DFT results

Calculations on the gas-phase reaction e + ZrCl$_3$Br → ZrCl$_3$ + Br⁺ + 2e with ωB97M-V//ωB97X-D3(BJ) (remark: not checked against measurements) yield an E$_{th}$ (thermochemical, 0 K) of 15.80 eV.
With r²SCAN, we obtain for diffusion of interstitial ruthenium in V$_2$AlC (P6$_3$/mmc) a magnetic moment of Ru in the lowest-energy state of 0.0 μB, a defect relaxation volume in the ground state of 16.4 Å3, a closest Ru-Al contact in the lowest-energy structure of 2.22 angstrom and a closest Ru-V contact in the lowest-energy structure of 2.46 angstrom.
With r²SCAN, we obtain for diffusion of interstitial phosphorus in corundum (Al$_2$O$_3$) (path: the lowest for long-range travel, charge -1) (remark: a rival form or path lies close; not checked against measurements) a migration volume (positive if pressure raises the barrier) of 6.2 Å3, a ∂E$_m$/∂ε$_{biax}$ in the (001) plane, tensile strain positive of 54 meV/%, a lower limit over orientations of the slope of hopping barrier versus tensile strain, uniaxial loading along [100] of -18 meV/% and a maximum strain derivative of the migration barrier over orientations, uniaxial stress along [100] (tensile strain positive) of 54 meV/%.
With HSE06, we obtain for Co on Ga's site in beta-Ga2O3 (C2/m) (charge +1, spin 1/2, on the Ga site with 6 O at a mean 2.00 Å, about Cs symmetry, nucleus: Co with 6 O at 1.84 to 1.95 Å, part of the defect and with the most spin) (remark: not checked against measurements) an e²Qq/h (⁵⁹Co) of -129 MHz and a η$_{EFG}$ of 0.44.
With RPBE//rev-vdW-DF2, we obtain for oxygen adatom on oxygen-precovered rhodium (111) (9.9 × 10¹⁴ preadsorbed atoms/cm²) (A = 1.01 nm²) (remark: the same calculation in rev-vdW-DF2 missed its lab check on clean surfaces) a formation energy relative to H$_2$O(g) and H$_2$(g) of 2.10 eV and a change in adsorption energy relative to the clean surface (positive = weaker binding) of 1.49 eV.
With r2SCAN ΔSCF on r2SCAN+rVV10 geometries, we obtain for a surface Si atom (bonded to 2 Si, and to 2 Cl of the adsorbate; 0.7 Å above the adsorbate-free surface's top heavy atom) beside reacted Cl2 (split into 2 × Cl (on Si)) on H-terminated Si(111) (one H per top-layer Si atom) (0.87 nm⁻² coverage) (remark: other products may be lower) a binding energy E$_b$ of the silicon 2p3/2 level with respect to the vacuum level of the surface without adsorbates (calibrated to one measured line) of 105.92 eV, a ΔBE(Si 2p3/2) vs. the substrate peak of 1.93 eV, an initial-state term of ΔE$_B$(Si 2p3/2) relative to the substrate line of 1.57 eV and a final-state contribution to the Si 2p3/2 core-level shift relative to the substrate peak of 0.36 eV.
Calculations on the gas-phase dissociation GaMe(OH) → GaMe + OH with r2SCAN-D4//ωB97X-D3(BJ) (remark: not checked against measurements) yield a dissociation energy at 0 K of 3.05 eV.
Calculations on β-brass (CuZn) (Pm-3m) (relaxed using the r2SCAN functional) with LAK + Boltzmann transport with a constant mean free path (remark: not checked against measurements) yield a relative resistivity change in a transverse magnetic field (orbital effect, averaged over three axes, B times mean free path of 100 T nm) of 0.70 %, a relative resistivity change in a transverse magnetic field (orbital effect, averaged over three axes, B times mean free path of 1000 T nm) of 14 %, a longitudinal orbital MR (three-axis average, field × mean free path = 100 T nm) of 0.12 % and a longitudinal orbital MR (three-axis average, field × mean free path = 1000 T nm) of 5.6 %.